| Formula | System | Functional | Remark | Result |
|---|---|---|---|---|
| amorphous HfO2 surface bearing 6.7 OH groups per nm² | reaction [C7H7N]H* + Hf(NMe2)4 → [C7H7N]Hf(NMe2)3* + HNMe2 (Hf(NMe2)4 = tetrakis(dimethylamido)hafnium) at a full inhibitor layer of p-toluidine (bound by toluidine + OH* → C7H8N* + H2O; 4.2 per nm²), 1.19 nm² cell | optB88-vdW//r2SCAN+rVV10 | not checked against measurements; from a constrained structure, not a true saddle; one patch of a glass that a learned potential made | apparent activation energy relative to the separated reactants 3.74 eV; activation barrier relative to the adsorbed state 4.65 eV |
| (110) face of tungsten with a half monolayer of atomic oxygen adsorbed in threefold hollow positions (2×1 periodicity) | reaction Hf(NMe2)4 → Hf(NMe2)3* + NMe2* (Hf(NMe2)4 = tetrakis(dimethylamido)hafnium) at a full inhibitor layer of aniline (bound by aniline → C6H6N* + ½ H2; 3.5 per nm²), less one molecule per cell,, 1.70 nm² cell | r2SCAN+rVV10 | not checked against measurements; from a constrained structure, not a true saddle | apparent activation energy relative to the separated reactants -0.10 eV; activation barrier relative to the adsorbed state 1.03 eV |
| clean (100)-oriented TiN surface | reaction Mo(CO)6 → Mo(CO)5* + CO* at a full inhibitor layer of trichloro(propyl)silane (bound by Si(nPr)Cl3 → SiC3H7Cl2* + Cl*; 1.7 per nm²), less one molecule per cell,, 1.78 nm² cell | optB88-vdW//r2SCAN+rVV10 | not checked against measurements; its electronic state is in doubt | apparent activation energy relative to the separated reactants -0.45 eV; activation barrier relative to the adsorbed state 0.90 eV; ΔE‡ shift of the TS level by the inhibitor (inhibited − uninhibited, best site on each) 0.37 eV; ΔE_r for forming the adsorbed products from the non-interacting reactants -0.72 eV |
| bare Rh(111) | reaction MoO2Cl2 → MoO2Cl* + Cl* at a full inhibitor layer of butanethiol (bound by BuSH → C4H9S* + ½ H2; 7.0 per nm²), 0.99 nm² cell | rev-vdW-DF2//r2SCAN+rVV10 | not checked against measurements; an inhibitor lifts off the surface, over an unknown barrier; an unconfirmed saddle; includes a rearrangement of the surface; its electronic state is in doubt; r2SCAN+rVV10's magnetism here may be an artefact; the inhibitors move aside, over an unknown barrier | apparent activation energy relative to the separated reactants 1.12 eV; activation barrier relative to the adsorbed state 1.54 eV |
| bare Cu(111) slab | reaction Ru(tmm)(CO)3 → Ru(CO)3* + tmm* (Ru(tmm)(CO)3 = tricarbonyl(trimethylenemethane)ruthenium) at a full inhibitor layer of p-toluidine (bound by toluidine → C7H8N* + ½ H2; 4.0 per nm²), less one molecule per cell,, 1.48 nm² cell | r2SCAN+rVV10 | not checked against measurements; from a constrained structure, not a true saddle; the inhibitors move aside, over an unknown barrier; the top may be a constrained point on the way into the layer | apparent activation energy relative to the separated reactants 0.08 eV; activation barrier relative to the adsorbed state 0.71 eV; ΔE‡ shift of the TS level by the inhibitor (inhibited − uninhibited, best site on each) 0.61 eV |
| amorphous Al2O3 surface bearing 7.2 OH groups per nm² | reaction O-[C3H9Si]* + InMe3 → O-InMe2* + [C3H9Si]Me (InMe3 = trimethylindium) at a full inhibitor layer of (dimethylamino)trimethylsilane (bound by SiMe3(NMe2) + H* → SiC3H9* + C2H7N; 2.7 per nm²), less one molecule per cell,, 1.11 nm² cell | optB88-vdW//r2SCAN+rVV10 | not checked against measurements; one patch of a glass that a learned potential made; the slab has a lower form | apparent activation energy relative to the separated reactants 1.79 eV; activation barrier relative to the adsorbed state 3.15 eV; ΔE_r for forming the adsorbed products from the non-interacting reactants -0.57 eV; reaction energy to the fully separated products, referenced to the separated reactants 0.17 eV |
| bare Ru(0001) slab | reaction Rh(acac)3 → Rh(acac)2* + acac* (Rh(acac)3 = tris(acetylacetonato)rhodium) at a full inhibitor layer of aniline (bound by aniline → C6H6N* + ½ H2; 1.9 per nm²), 1.57 nm² cell | rev-vdW-DF2//r2SCAN+rVV10 | not checked against measurements | apparent activation energy relative to the separated reactants 1.55 eV; activation barrier relative to the adsorbed state 2.37 eV; ΔE‡ shift of the TS level by the inhibitor (inhibited − uninhibited, best site on each) 4.17 eV; ΔE_r for forming the adsorbed products from the non-interacting reactants 0.10 eV |
| amorphous Si3N4 with F and NH surface densities of 4.3 and 4.3 nm⁻², respectively | reaction N-H* + Ru(PhEt)(Et-chd) → N-Ru(PhEt)(Et-chd·H)* (Ru(PhEt)(Et-chd) = (1-ethyl-1,4-cyclohexadiene)(ethylbenzene)ruthenium), 1.16 nm² cell | optB88-vdW//r2SCAN+rVV10 | r2SCAN+rVV10 missed its lab check on barriers; a lower path may exist; its edge-sharing tetrahedra may be unusually reactive; one patch of a glass that a learned potential made; the saddle may be that of another motion; the slab has a lower form | apparent activation energy relative to the separated reactants 0.36 eV |
| amorphous SiO2 with 4.1 OH per nm² | reaction [C2H3O2]* + Mo(MeCp)(CO)2(NO) → [C2H3O2]Mo(MeCp)(CO)(NO)* + CO (Mo(MeCp)(CO)2(NO) = dicarbonyl(methylcyclopentadienyl)(nitrosyl)molybdenum) at a full inhibitor layer of acetic acid (bound by AcOH + OH* → C2H3O2* + H2O; 3.4 per nm²), less one molecule per cell,, 1.45 nm² cell | rev-vdW-DF2//r2SCAN+rVV10 | not checked against measurements; from a constrained structure, not a true saddle; one patch of a glass that a learned potential made; the slab has a lower form | apparent activation energy relative to the separated reactants 0.94 eV; activation barrier relative to the adsorbed state 1.56 eV |
| (110) face of molybdenum with a half monolayer of atomic oxygen adsorbed in threefold hollow positions (2×1 periodicity) | reaction Ru(tmm)(CO)3 → C7H5O3Ru* + H* (by C-H scission, on the surface's metal atoms; Ru(tmm)(CO)3 = tricarbonyl(trimethylenemethane)ruthenium), 1.12 nm² cell | rev-vdW-DF2//r2SCAN+rVV10 | r2SCAN+rVV10 missed its lab check on barriers; the saddle may be that of another motion | apparent activation energy relative to the separated reactants 0.23 eV |
| amorphous InGaZnO4 surface bearing 6.9 OH groups per nm² | reaction [C6H6N]* + Ru(tmm)(CO)3 → [C6H6N]Ru(tmm)(CO)2* + CO (Ru(tmm)(CO)3 = tricarbonyl(trimethylenemethane)ruthenium) at a full inhibitor layer of aniline (bound by aniline + OH* → C6H6N* + H2O; 4.3 per nm²), 1.16 nm² cell | HSE06-D3(BJ)//r2SCAN+rVV10 | not checked against measurements; from a constrained structure, not a true saddle; one patch of a glass that a learned potential made; the slab has a lower form | apparent activation energy relative to the separated reactants 3.76 eV; activation barrier relative to the adsorbed state 4.32 eV |
| hydroxylated hexagonal La2O3(0001) (10.0 OH/nm²) | reaction [C6H6N]* + MoO2Cl2 → Cl* + [C6H6N]MoO2Cl at a full inhibitor layer of aniline (bound by aniline + OH* → C6H6N* + H2O; 3.3 per nm²), 1.20 nm² cell | r2SCAN+rVV10 | not checked against measurements; from a constrained structure, not a true saddle; the constraint may raise the top; the slab has a lower form; the surface has many forms, and lower ones may exist | apparent activation energy relative to the separated reactants -0.39 eV; activation barrier relative to the adsorbed state 0.41 eV |